Computed values

reaction Si(CH3)3(N(C(CH3)(NCH3))(CH3))* → Me-amd* + Si(CH3)3* on Cu(111), Me-amd: N,N'-dimethylacetamidinate by harmonic transition-state theory on RPBE//rev-vdW-DF2 -> log10(k_rev/s⁻¹) at 300 °C, per site at unit coverages -4.6, log10 γ at 300 °C, γ = reaction probability per gas-surface collision -29.9
reaction Si2H6* → SiH3SiH2* + H* on Si-terminated CoSi2(111) precovered with 6.3 CH2CHCH2 per nm², 1.12 nm² cell by harmonic transition-state theory on rev-vdW-DF2 (remark: this method missed its lab check on clean surfaces' barriers; the surface itself rearranges; the layer rearranges into a higher form than its reference, and a lower one may exist; the search may have missed a lower arrangement of the layer; the barrier may be too low, as DFT didn't follow the whole path; a lower path may have been missed) -> log10(k_rev/s⁻¹) at 300 °C, per site at unit coverages 2.7
I transfer from Al(Me-amd)I* to the Al/Rh-terminated RhAl(110) surface to give Al(Me-amd)* and I*, Me-amd: N,N'-dimethylacetamidinate by harmonic transition-state theory on RPBE//rev-vdW-DF2 -> log10(k_rev/s⁻¹) at 300 °C, per site at unit coverages 8.5
surface decomposition of CHOH* to COH* + H* on the Si termination of tetragonal-phase WSi2(112) by harmonic transition-state theory on rev-vdW-DF2 (remark: this method missed its lab check on barriers) -> log10(k_rev/s⁻¹) at 300 °C, per site at unit coverages 3.5
step Al(CH3)3I* + Cu* → Al(CH3)2I* + Cu(CH3)* on the Al-terminated (001) facet of the θ phase of CuAl2 by harmonic transition-state theory on RPBE//rev-vdW-DF2 (remark: only an estimate, as no saddle converged) -> log10(k_rev/s⁻¹) at 300 °C, per site at unit coverages 0.2
CHCHCHCCH(ads) → CHCCH(ads) + C2H2(ads) on TaSi2(10-12) with Si termination by harmonic transition-state theory on rev-vdW-DF2 (remark: this method missed its lab check on barriers; the surface itself rearranges) -> log10(k_rev/s⁻¹) at 300 °C, per site at unit coverages 1.6
reaction Ni(CH2CHCH2)(Cp)* + O* → Ni(cyclo[CCHCHCHCH])(CH2CHCH2)* + OH* on Ni(111) by harmonic transition-state theory on RPBE//rev-vdW-DF2 -> log10(k_rev/s⁻¹) at 300 °C, per site at unit coverages -2.8
reaction RuCp2* → Ru(cyclo[CCHCHCHCH])(Cp)* + H* on Ru(10-11) by harmonic transition-state theory on RPBE//rev-vdW-DF2 -> log10(k_rev/s⁻¹) at 300 °C, per site at unit coverages -10.7, log10 γ at 300 °C, γ = reaction probability per gas-surface collision -9.4
the reaction AlH2F* → AlHF* + H* on Rh(111) by harmonic transition-state theory on RPBE//rev-vdW-DF2 (remark: a bond is so stretched that an adsorbate may be little more than its pieces) -> log10(k_rev/s⁻¹) at 300 °C, per site at unit coverages 12.7
splitting of surface-bound BN into adsorbed boron and nitrogen atoms on Al-terminated Al3Ti(110) by harmonic transition-state theory on rev-vdW-DF2 (remark: this method missed its lab check on barriers; the surface itself rearranges) -> log10(k_rev/s⁻¹) at 300 °C, per site at unit coverages 9.2
*Al(CH3)3I → *Al(CH3)3 + *I on the Al/Sc-terminated Al3Sc(111) facet by harmonic transition-state theory on RPBE//rev-vdW-DF2 -> log10(k_rev/s⁻¹) at 300 °C, per site at unit coverages 9.0
the reaction NbBr* → Nb* + Br* on Si-terminated NbSi2(10-12) by harmonic transition-state theory on rev-vdW-DF2 (remark: this method missed its lab check on barriers; the surface itself rearranges) -> log10(k_rev/s⁻¹) at 300 °C, per site at unit coverages 10.3
the reaction Ta(CH3)3Cl2* → Ta(CH3)2Cl2* + CH3* on Al-terminated Al3Ta(110) by harmonic transition-state theory on RPBE//rev-vdW-DF2 (remark: DFT didn't follow the whole path) -> log10(k_rev/s⁻¹) at 300 °C, per site at unit coverages -5.6, log10 γ at 300 °C, γ = reaction probability per gas-surface collision -16.0
splitting of cyclo[CH(SiCl2)CHCHCHCH]* into cyclopentadienyl* and SiCl2* on C54-type TiSi2(111) with Si termination by harmonic transition-state theory on RPBE//rev-vdW-DF2 (remark: the surface itself rearranges) -> log10(k_rev/s⁻¹) at 300 °C, per site at unit coverages 6.8
the reaction MoH2Cp2* + H* → MoHCp2* + H2* on Si-terminated hexagonal MoSi2(10-11) by harmonic transition-state theory on r²SCAN+rVV10//rev-vdW-DF2 (remark: the same calculation in rev-vdW-DF2 missed its lab check on barriers; the surface itself rearranges) -> log10(k_rev/s⁻¹) at 300 °C, per site at unit coverages -0.7
Si3H8* + F* → SiH3SiH2SiH2* + HF* on the Si-terminated IrSi(011) surface (b < a < c) by harmonic transition-state theory on r²SCAN+rVV10//rev-vdW-DF2 (remark: the same calculation in rev-vdW-DF2 missed its lab check on barriers; an adsorbate has partly split) -> log10(k_rev/s⁻¹) at 300 °C, per site at unit coverages -5.5